{"compound": "alpha-gallium oxide", "space_group": "R-3c, No. 167", "system": "Be_{Ga}", "method": "HSE06", "Be–O nearest-neighbour bond length for charge +3 [Å]": 1.55, "Be off-site displacement, q = +3 [Å]": 0.86, "Be–O nearest-neighbour bond length for charge +1 [Å]": 1.63, "Be off-site displacement, q = +1 [Å]": 0.53, "Be–O nearest-neighbour bond length for charge -1 [Å]": 1.63, "Be off-site displacement, q = -1 [Å]": 0.63}
{"compound": "tetragonal barium titanate", "system": "Be_{Ba}", "method": "DD-RSH-CAM", "remark": "the perfect host is probably unstable at 0 K; this charge state isn't settled", "Be–O nearest-neighbour bond length for charge +2 [Å]": 1.52, "Be off-site displacement, q = +2 [Å]": 1.50, "Be–O nearest-neighbour bond length for charge 0 [Å]": 1.70, "Be off-site displacement, q = 0 [Å]": 1.61}
{"compound": "ceria (CeO2)", "space_group": "Fm-3m", "system": "Be on Ce's site", "method": "HSE06", "Be–O nearest-neighbour bond length for charge +4 [Å]": 1.56, "Be off-site displacement, q = +4 [Å]": 1.07, "Be–O nearest-neighbour bond length for charge +3 [Å]": 1.60, "Be off-site displacement, q = +3 [Å]": 1.03, "Be–O nearest-neighbour bond length for charge +2 [Å]": 1.63, "Be off-site displacement, q = +2 [Å]": 0.97}
{"compound": "HfZrO4 (HZO)", "space_group": "Cmmm, No. 65", "system": "Be_{Hf}", "method": "r2SCAN", "remark": "this charge state isn't settled", "Be–O nearest-neighbour bond length for charge +2 [Å]": 1.59, "Be off-site displacement, q = +2 [Å]": 0.85, "Be–O nearest-neighbour bond length for charge +1 [Å]": 1.57, "Be off-site displacement, q = +1 [Å]": 1.16}